DFT results

Task: estimate the HSE06@PBE result for orthorhombic Pt3Rb2S2Se2 [Fmm2] (1 + 1 superlattice).
Answer: calculated band gap 2.11 eV

In the lab, SnSe2 (P-3m1) shows a band gap of 1.0 eV (CdI2 type (C6), indirect).
Task: estimate the HSE06+D3 result for 1T-SnSe2 [P-3m1].
Answer: calculated band gap 1.41 eV

Task: estimate the r2SCAN+D3(BJ) result for trigonal PtSe3TaTe [P3m1].
Answer: calculated band gap 0.00 eV

Task: estimate the HSE12s result for trigonal Au3InPd [P3m1].
Answer: calculated band gap 0.00 eV

Q: What does HSE06 give for orthorhombic As2Ba2CuLi [Amm2] (2 + 2 superlattice)?
A: The calculated band gap is 0.79 eV.

Q: What does PBEsol+DMFT give for hexagonal BNb2Si [P6_3/mmc]?
A: The calculated band gap is 0.00 eV.

Task: estimate the PBEsol result for orthorhombic Fe2Ge6LaPr [Pmn2_1] (2 + 2 superlattice).
Answer: calculated band gap 0.00 eV

Task: estimate the PBEsol result for monoclinic Al2CoNi3 [Cm].
Answer: calculated band gap 0.00 eV

Task: estimate the TPSS result for Sr2Ni2Cu2SiGe [P3m1] (1 + 1 superlattice).
Answer: calculated band gap 0.00 eV

Q: What does r2SCAN give for monoclinic As4MnRu [P2/m]?
A: The calculated band gap is 0.00 eV.

When Au (Fm-3m) is measured, the band gap is 0 eV (a metal, no gap).
Task: estimate the HSE06 result for Au [Im-3m].
Answer: calculated band gap 0.00 eV

Experiment gives Ni (phase not stated) a band gap of 0 eV (a metal, no gap).
Task: estimate the PBEsol+DMFT result for hcp Ni [P63/mmc].
Answer: calculated band gap 0.00 eV